{"compound": "AuAl2", "space_group": "Fm-3m", "system": "antisite disorder, long-range order parameter 0.00, where 1 is ordered and 0 random, atoms at rest, averaged over directions", "method": "LDA + Kubo-Greenwood on PBEsol geometries", "remark": "not checked against measurements; the lattice partly rebuilt itself on relaxing; a cell changed shape, which a film might not allow; not fully relaxed", "electrical resistivity in the T → 0 limit [uOhm cm]": 76.5}
{"compound": "monoclinic HfO2", "space_group": "P2_1/c", "system": "Cu_i–S_O, charge 0, spin 1/2, on the O site with 3 Hf at a mean 2.08 Å, about C1 symmetry, nucleus: Cu with 2 O at 1.98 to 2.31 Å, 1 S at 2.20 Å and 4 Hf at 2.65 to 2.84 Å, part of the defect and with the most spin", "method": "HSE06", "remark": "transition-metal guests' couplings missed their lab check; this charge is never the stable one", "smallest-magnitude principal value of the ⁶³Cu hyperfine tensor [MHz]": 2036, "⁶³Cu hyperfine A-tensor eigenvalue with the second-largest absolute value [MHz]": 2062, "largest-magnitude principal value of the ⁶³Cu hyperfine tensor [MHz]": 2181, "core-polarization contribution to the isotropic hyperfine coupling constant of ⁶³Cu [MHz]": 11.0}
{"compound": "intermediate in the oxidative addition reaction Ni(CO)3 + PH3 → NiH(PH2)(CO)3 in the gas phase", "system": "on the singlet surface, new bonds made with the old ones still present", "method": "PW6B95-D3(BJ)//ωB97X-D3(BJ)", "remark": "not checked against measurements", "enthalpy relative to the separated reactants at 298 K [kJ mol⁻¹]": -12.8}
{"compound": "ScAl", "space_group": "Pm-3m", "method": "RPBE on rescaled r2SCAN geometries", "remark": "not checked against measurements", "bulk ballistic conductance per unit area along [110] at 300 K [×10¹⁵ S/m²]": 0.388}
{"compound": "In-Zn-O in the amorphous phase (In:Zn at. ratio 5:1)", "system": "In atom (bonded to 6 O; 2.88 Å from the defect) at an O vacancy (charge +2; the missing O was bonded to 4 In; nearest metals In at 2.0 Å, In at 2.5 Å, In at 2.9 Å, In at 3.0 Å and Zn at 3.2 Å)", "method": "r²SCAN", "remark": "such values missed their lab check, which had only other elements; a learned potential made the glass; includes a lasting rearrangement of the glass", "¹¹⁵In nuclear quadrupole coupling constant (C_Q) [MHz]": 119, "quadrupolar asymmetry": 0.37}
{"compound": "aqueous cleavage of the Si-O bond of Si(OSi(OH)3)(OH)2-OSi(OH)3 (a cluster model of SiO2) by water (helped by H3PO4)", "system": "3 additional explicit H₂O, etchant at 1 mol L⁻¹, associative reaction path", "method": "LC-ωPBE-D3(BJ)/SMD//B3LYP-D4", "remark": "this method missed its lab check; in ωB97M-V/SMD it lies below a neighboring minimum, so is no barrier from that side", "G(TS1) − G(separated reactants) for Si–O formation at 25 °C [kJ mol⁻¹]": 54.8}
{"compound": "tetragonal (P42/nmc) ZrO2 with Sc on 12.5% of the cation sites and compensating vacancies on 3.12% of the O sites", "system": "clamped to the polar phase's (001) plane at -2% biaxial strain, in its own lowest orientation, one quasi-random Zr28Sc4O62 cell", "method": "HSE06 on r2SCAN+rVV10 geometries", "remark": "not checked against measurements; the polar phase is strongly distorted", "energy of the highest filled state with respect to the polar Pca2_1 film's, with the anions as the alignment reference [eV]": -0.14, "CBM relative to the polar Pca21 film's CBM, anion-aligned [eV]": 0.16}
{"compound": "wurtzite AlN", "space_group": "P63mc", "system": "Hf on Al's site next to Zr on Al's site, charge +1, spin 1/2, about C1 symmetry, nucleus: Al with 4 N at 1.86 to 1.90 Å, 5.4 Å from the atom with the most spin", "method": "HSE06", "aluminum-27 nuclear quadrupole coupling eQV_zz/h [MHz]": -3.58, "η_EFG": 0.23, "atomic spin population (Voronoi partitioning) [electrons]": 0.005, "net s-electron spin within the atom's projector augmented-wave sphere [electrons]": 0.002, "N_p↑ − N_p↓ in the atom's PAW sphere [electrons]": 0.002, "N_d↑ − N_d↓ in the atom's PAW sphere [electrons]": 0.001}
{"compound": "InGaZnO4", "space_group": "P2/m", "system": "O_i–W_In, cation-ordered structure, In site coordinated by 6 O, average distance 2.19 Å, total magnetic moment 0 μB for q = +3 and 1 μB for q = +2, metastable configuration for q = +2", "method": "r²SCAN", "remark": "one charge is never the lowest (negative U); such values missed their lab check", "relaxation energy in charge state +3, from the equilibrium geometry of charge state +2 [eV]": 0.84, "S (q = +3, from the q = +2 geometry)": 36, "energy of the effective phonon mode at charge +3, 1D configuration coordinate for the +3/+2 transition [meV]": 18, "energy of the effective phonon mode at charge +2, 1D configuration coordinate for the +3/+2 transition [meV]": 18, "emission linewidth at 0 K for hole capture by the +2 charge state [eV]": 0.38}
{"compound": "hydroxylated α-Al2O3(0001) with 15.3 bridging OH/nm²", "system": "reaction O-H* + Ga2Cl6 → O-Ga2Cl5* + HCl (first ligand exchange), surface cell area 1.37 nm²", "method": "ωB97M-V//r2SCAN+rVV10", "remark": "r2SCAN+rVV10 missed its lab check on barriers; a barrierless path may exist; a higher saddle may lie on the way", "energy barrier measured from the adsorbed state [eV]": 1.30, "apparent activation energy (TS relative to the separated reactants) [eV]": -1.21}
{"compound": "F-covered Ir(100) at a coverage of 27.2 F atoms/nm², starting from the clean surface", "system": "surface unit cell of 1.18 nm²", "method": "r2SCAN+rVV10", "remark": "a rebuilt layer, which a real surface needn't reach", "back bonds broken per computational cell": 26}
{"compound": "zinc-blende CdTe", "space_group": "F-43m", "system": "Pd on Cd's site, net spin 2 μB at charge 0 and 1 μB at charge -1", "method": "HISS", "mass-weighted displacement ΔQ between charge states 0 and -1 [amu^½ Å]": 4.73, "maximum atomic displacement between charge states 0 and -1 [angstrom]": 0.15}